Calculated properties

Compound; Symmetry; Case; Functional; Remark; Result
cubic GaAs; F4̄3m; O_As at the As core of the 90° Shockley partial dislocation, Burgers vector 1/6⟨112⟩, line along ⟨110⟩, glide plane (111), core structure: glide set, with the double-period reconstruction, one defect per 16.0 Å of line; r2SCAN meta-GGA; "not checked against measurements; includes the potential of a charged line, which depends on the cell"; "(-1/-2) transition level above the bulk valence band maximum for the defect at the dislocation core 0.63 eV; (-2/-3) transition level above the bulk valence band maximum for the defect at the dislocation core 0.73 eV"
hexagonal GaN; P6₃mc; Mg_i at the ⟨c⟩ screw threading dislocation core, Burgers vector [0001], line along [0001], lowest core structure found, one defect per 10.4 Å of line; r2SCAN meta-GGA; not checked against measurements; (0/-2) transition level above the bulk valence band maximum for the defect at the dislocation core 2.20 eV
cubic Si; Fd3̄m; Si-site In at a full 60° dislocation, Burgers vector 1/2⟨110⟩, line along ⟨110⟩, glide plane (111), core structure: glide set, with a 5/7 ring and its core atoms paired along the line, one defect per 15.4 Å of line; r2SCAN meta-GGA; not checked against measurements; ε(0/-1) − E_VBM in the bulk 0.07 eV
SiC; P63mc; interstitial Al at the Si core of the basal 90° Shockley partial, 4H polytype, Burgers vector 1/3⟨1-100⟩, line along ⟨11-20⟩, glide plane (0001), core structure: glide set, with the double-period reconstruction, one defect per 12.3 Å of line; r2SCAN meta-GGA; not checked against measurements; "(+3/+1) transition level above the bulk valence band maximum for the defect at the dislocation core 0.77 eV; (+1/0) transition level above the bulk valence band maximum for the defect at the dislocation core 1.71 eV; (0/-1) transition level above the bulk valence band maximum for the defect at the dislocation core 1.96 eV; ε(+3/+1) − E_VBM in the bulk 1.76 eV"